First-principles data

We ran HISS on the O-site N dopant in amorphous InGaZnO (In/Ga/Zn = 1/1/2) (O site originally coordinated by two Ga at 1.79 and 1.85 Å and one Zn at 1.94 Å) (remark: a learned potential made the glass; not checked against measurements, and a related check on crystals missed; one site in one model) and found that its ΔE for filling V_O with ½N2 (q = 0 → -1, E_F = E_CBM, negative if favorable) is -0.44 eV and its ΔE for filling V_O with ½N2 (q = +2 → -1, E_F = E_CBM, negative if favorable) is -1.22 eV.
When atomic O adsorbed on hydroxylated bixbyite In2O3(111), with 3.4 bridging OH per nm² (adsorbate surface density 0.56 × 10¹⁸ m⁻²) is calculated with r2SCAN+rVV10 (remark: a bond of the surface opens), the surface deformation energy is 2.39 eV, the interaction energy of adsorbate and substrate frozen in their adsorbed geometries is -4.58 eV, the E_c^nl contribution to E_ads is -0.09 eV, the zero-point vibrational energy difference upon adsorption is 0.09 eV and the harmonic wavenumber of the highest-frequency adsorbate mode is 875 1/cm.
We ran HISS + one-dimensional multiphonon theory with HSE06 coupling on a monovacancy (VC) in cubic diamond (carbon) (total magnetic moment 1 μB for q = +1 and 0 μB for q = 0) (remark: the spin is unsure; may be a broken-symmetry spin state; other routes probably dominate; such values missed their lab check badly, and real capture can be far faster) and found that its hole capture cross-section σ_p at room temperature via direct multiphonon emission, defect charge q = 0 before capture is 4.9e-18 cm².
When the reaction HF + Si(OH)3(OAl(OH)2(H2O)) → SiF(OH)3 + Al(OH)3(H2O) in aqueous solution (undissociated solutes at 1 mol L⁻¹ in pure water, no explicit solvent molecules) is calculated with PBE0-D3(BJ)/SMD//B3LYP-D4 (remark: checked against only a few measurements; the continuum hydrates HF too weakly), the Gibbs free energy of reaction at 25 °C is -14.5 kJ mol⁻¹.